Computed values

With DFT (r2SCAN), we obtain for CsAgBr2 in P4/nmm a c13 of 8.80 GPa, a c33 of 33.98 GPa, a c44 of 3.70 GPa and a Hill-averaged Poisson ratio of 0.382.
With DFT (PBEsol), we obtain for BaYCuTe3 in Cmcm, orthorhombic an E_onset (α = 10 μm⁻¹) of 2.079 eV, a reflectivity at 589 nm of 37.80 %, a refractive index at a wavelength of 589 nm of 4.128, an extinction coefficient k at 589 nm of 0.502, a refractive index at a wavelength of 193 nm of 1.456 and an extinction coefficient k at 193 nm of 2.141.
Calculations on NaPb2F5 in I4/mmm, tetragonal with r2SCAN+rVV10 yield a ΔHf of -2.59 eV atom⁻¹.
Calculations on Sb4TeSe3Cl4 in P3m1, trigonal (under biaxial strain of -0.8% in the (0001) plane) with DFT-LDA yield a mean atomic volume of 26.9 Å³/atom.